DFT results

r2SCAN+U predicts that Cs3UCl6 (No. 14) has a 5p orbital population per Cs atom (occupied states) of 6.0, an occupied Cs 5p band centre relative to the VBM of -9.16 eV, a 6d orbital population per U atom (occupied states) of 1.7, a 5f orbital population per U atom (occupied states) of 3.2, an occupied U 5f band centre relative to the VBM of -0.07 eV and a 3p orbital population per Cl atom (occupied states) of 5.6.
DFT (r2SCAN) predicts that BiMgMnO6 (No. 2) has a 2p orbital population per O atom (occupied states) of 4.9 and an occupied O 2p band centre relative to the VBM of -2.70 eV.
r2SCAN+rVV10 predicts that Ir(SH)Se (No. 156) has a 3p orbital population per S atom (occupied states) of 4.3 and an occupied S 3p band centre relative to the VBM of -5.35 eV.
r2SCAN+rVV10 predicts that SrNiSb (No. 12) has a 3d orbital population per Ni atom (occupied states) of 9.0, a Ni 3d-band center vs. E_F (occupied states) of -1.61 eV, a 5s orbital population per Sb atom (occupied states) of 1.7, a Sb 5s-band center vs. E_F (occupied states) of -9.66 eV, a 5p orbital population per Sb atom (occupied states) of 4.3 and a Sb 5p-band center vs. E_F (occupied states) of -2.88 eV.
r2SCAN+rVV10 predicts that C13H14AgF3N2O5S (P-1) has a 4d orbital population per Ag atom (occupied states) of 9.8, an occupied Ag 4d band centre relative to the VBM of -2.13 eV, a 2p orbital population per C atom (occupied states) of 2.7, an occupied C 2p band centre relative to the VBM of -5.70 eV, a 2p orbital population per O atom (occupied states) of 4.6 and an occupied O 2p band centre relative to the VBM of -4.15 eV.
DFT (r2SCAN) gives Sc5Mg4 (I4/mmm) a 3d orbital population per Sc atom (occupied states) of 2.0 and a Sc 3d-band center vs. E_F (occupied states) of -0.89 eV.
DFT (r2SCAN) predicts that Fe3Co (No. 74) has a 3d orbital population per Fe atom (occupied states) of 6.8, a Fe 3d-band center vs. E_F (occupied states) of -2.51 eV, a 3d orbital population per Co atom (occupied states) of 7.7 and a Co 3d-band center vs. E_F (occupied states) of -2.78 eV.
DFT (r2SCAN) gives Hf7B6CN2 (No. 65) a 2p orbital population per N atom (occupied states) of 4.1 and a N 2p-band center vs. E_F (occupied states) of -5.41 eV.
r2SCAN+U predicts that Ba4Sn3MoO12 (I4/mmm) has a 4d orbital population per Mo atom (occupied states) of 3.8, an occupied Mo 4d band centre relative to the VBM of -3.72 eV, a 2p orbital population per O atom (occupied states) of 5.2 and an occupied O 2p band centre relative to the VBM of -3.19 eV.
DFT (r2SCAN) predicts that La3FeGa3Ge2 (No. 189) has a 4p orbital population per Ge atom (occupied states) of 2.8 and a Ge 4p-band center vs. E_F (occupied states) of -2.00 eV.
r2SCAN+rVV10 predicts that Na3PdBr6 (No. 148) has a 4d orbital population per Pd atom (occupied states) of 8.6, a Pd 4d-band center vs. E_F (occupied states) of -3.38 eV, a 4p orbital population per Br atom (occupied states) of 5.5 and a Br 4p-band center vs. E_F (occupied states) of -2.51 eV.
r2SCAN+rVV10 predicts that C8H12FN7O3 (No. 2) has a 2p orbital population per C atom (occupied states) of 2.2, an occupied C 2p band centre relative to the VBM of -6.18 eV, a 1s orbital population per H atom (occupied states) of 0.5, an occupied H 1s band centre relative to the VBM of -7.57 eV, a 2p orbital population per O atom (occupied states) of 4.8 and an occupied O 2p band centre relative to the VBM of -3.72 eV.
DFT (r2SCAN) predicts that AgScSnSeS2 (No. 63) has a 4d orbital population per Ag atom (occupied states) of 9.7, an occupied Ag 4d band centre relative to the VBM of -4.14 eV, a 3d orbital population per Sc atom (occupied states) of 1.6, a 5s orbital population per Sn atom (occupied states) of 1.8, an occupied Sn 5s band centre relative to the VBM of -6.10 eV and a 5p orbital population per Sn atom (occupied states) of 1.8.
DFT (r2SCAN) predicts that LaMgSn (P4/nmm) has a 5p orbital population per Sn atom (occupied states) of 3.6 and a Sn 5p-band center vs. E_F (occupied states) of -2.47 eV.
DFT (r2SCAN) gives SrGeV2O8 (No. 15) a 2p orbital population per O atom (occupied states) of 4.9 and an occupied O 2p band centre relative to the VBM of -2.02 eV.
r2SCAN+rVV10 predicts that KAuTe3 (No. 15) has a 5p orbital population per Te atom (occupied states) of 4.3 and an occupied Te 5p band centre relative to the VBM of -2.52 eV.
DFT (r2SCAN) gives Ca3Ni2Ga3 (No. 63) a 3d orbital population per Ni atom (occupied states) of 9.0, a Ni 3d-band center vs. E_F (occupied states) of -1.75 eV, a 4s orbital population per Ga atom (occupied states) of 1.5, a Ga 4s-band center vs. E_F (occupied states) of -6.18 eV, a 4p orbital population per Ga atom (occupied states) of 2.8 and a Ga 4p-band center vs. E_F (occupied states) of -2.08 eV.
r2SCAN+rVV10 gives Cd3Mn2Te5 (No. 119) a 4d orbital population per Cd atom (occupied states) of 10, an occupied Cd 4d band centre relative to the VBM of -8.17 eV, a 3d orbital population per Mn atom (occupied states) of 5.4, an occupied Mn 3d band centre relative to the VBM of -2.76 eV, a 5s orbital population per Te atom (occupied states) of 1.9 and an occupied Te 5s band centre relative to the VBM of -10.67 eV.
DFT (r2SCAN) gives Ti3CO3 (No. 11) a 3d orbital population per Ti atom (occupied states) of 2.4, a Ti 3d-band center vs. E_F (occupied states) of -4.32 eV, a 2p orbital population per C atom (occupied states) of 3.4, a C 2p-band center vs. E_F (occupied states) of -4.07 eV, a 2p orbital population per O atom (occupied states) of 4.9 and an O 2p-band center vs. E_F (occupied states) of -5.71 eV.
DFT (r2SCAN) predicts that CuScSnSe3 (Cmcm) has a 3d orbital population per Cu atom (occupied states) of 9.7, an occupied Cu 3d band centre relative to the VBM of -2.31 eV, a 3d orbital population per Sc atom (occupied states) of 1.7, a 5s orbital population per Sn atom (occupied states) of 1.9, an occupied Sn 5s band centre relative to the VBM of -6.11 eV and a 5p orbital population per Sn atom (occupied states) of 1.6.
DFT (r2SCAN) predicts that SrAu2Sn2 (No. 11) has a 5d orbital population per Au atom (occupied states) of 9.7, an Au 5d-band center vs. E_F (occupied states) of -5.00 eV, a 5s orbital population per Sn atom (occupied states) of 1.6, a Sn 5s-band center vs. E_F (occupied states) of -7.37 eV, a 5p orbital population per Sn atom (occupied states) of 3.1 and a Sn 5p-band center vs. E_F (occupied states) of -3.01 eV.
DFT (r2SCAN) gives Na3Y2MnSe6 (No. 12) a 4d orbital population per Y atom (occupied states) of 1.8, a 3d orbital population per Mn atom (occupied states) of 5.2, a Mn 3d-band center vs. E_F (occupied states) of -3.31 eV, a 4p orbital population per Se atom (occupied states) of 4.9 and a Se 4p-band center vs. E_F (occupied states) of -2.19 eV.
DFT (r2SCAN) gives ordered Ba1.5Ca0.5TiO4 (No. 164) a 5p orbital population per Ba atom (occupied states) of 5.9, an occupied Ba 5p band centre relative to the VBM of -10.46 eV, a 3d orbital population per Ti atom (occupied states) of 2.2, an occupied Ti 3d band centre relative to the VBM of -1.87 eV, a 2p orbital population per O atom (occupied states) of 5.1 and an occupied O 2p band centre relative to the VBM of -1.21 eV.
DFT (r2SCAN) predicts that SnAs3 (No. 25) has a 5s orbital population per Sn atom (occupied states) of 1.5, a Sn 5s-band center vs. E_F (occupied states) of -7.01 eV, a 5p orbital population per Sn atom (occupied states) of 2.2, a 4s orbital population per As atom (occupied states) of 1.7, an As 4s-band center vs. E_F (occupied states) of -10.97 eV and a 4p orbital population per As atom (occupied states) of 3.3.
r2SCAN+rVV10 predicts that C14H10ClN3O3S (P-1) has a 2p orbital population per N atom (occupied states) of 3.0, an occupied N 2p band centre relative to the VBM of -6.60 eV, a 3p orbital population per S atom (occupied states) of 4.4, an occupied S 3p band centre relative to the VBM of -1.14 eV, a 3p orbital population per Cl atom (occupied states) of 5.1 and an occupied Cl 3p band centre relative to the VBM of -3.15 eV.
DFT (r2SCAN) predicts that La6RhIr (No. 163) has a 5d orbital population per La atom (occupied states) of 2.1, a La 5d-band center vs. E_F (occupied states) of -1.60 eV, a 4f orbital population per La atom (occupied states) of 0.1, a La 4f-band center vs. E_F (occupied states) of -1.96 eV, a 4d orbital population per Rh atom (occupied states) of 8.3 and a Rh 4d-band center vs. E_F (occupied states) of -2.99 eV.
r2SCAN+rVV10 gives C7H3Cl2NO (No. 2) a 2p orbital population per N atom (occupied states) of 3.5, an occupied N 2p band centre relative to the VBM of -3.56 eV, a 3p orbital population per Cl atom (occupied states) of 5.0 and an occupied Cl 3p band centre relative to the VBM of -3.31 eV.
DFT (r2SCAN) gives Gd5As2O10Br (No. 12) a 4p orbital population per As atom (occupied states) of 1.8, an occupied As 4p band centre relative to the VBM of -4.12 eV, a 2p orbital population per O atom (occupied states) of 4.9, an occupied O 2p band centre relative to the VBM of -2.78 eV, a 4p orbital population per Br atom (occupied states) of 5.4 and an occupied Br 4p band centre relative to the VBM of -2.09 eV.
DFT (r2SCAN) gives Y6FeSn2 (No. 189) a 4d orbital population per Y atom (occupied states) of 2.0, an Y 4d-band center vs. E_F (occupied states) of -1.36 eV, a 3d orbital population per Fe atom (occupied states) of 6.6, a Fe 3d-band center vs. E_F (occupied states) of -2.71 eV, a 5s orbital population per Sn atom (occupied states) of 1.4 and a Sn 5s-band center vs. E_F (occupied states) of -7.33 eV.
DFT (r2SCAN) predicts that Sc3FeAl3Ge2 (No. 189) has a 4s orbital population per Ge atom (occupied states) of 1.3, a Ge 4s-band center vs. E_F (occupied states) of -9.21 eV, a 4p orbital population per Ge atom (occupied states) of 3.3 and a Ge 4p-band center vs. E_F (occupied states) of -3.14 eV.
DFT (r2SCAN) gives ScRh2Ge (No. 63) a 4p orbital population per Ge atom (occupied states) of 2.8 and a Ge 4p-band center vs. E_F (occupied states) of -4.07 eV.
DFT (r2SCAN) predicts that NiPdSn4 (P4/mmm) has a 3d orbital population per Ni atom (occupied states) of 8.9, a Ni 3d-band center vs. E_F (occupied states) of -2.14 eV, a 4d orbital population per Pd atom (occupied states) of 9.3, a Pd 4d-band center vs. E_F (occupied states) of -3.93 eV, a 5s orbital population per Sn atom (occupied states) of 1.5 and a Sn 5s-band center vs. E_F (occupied states) of -7.57 eV.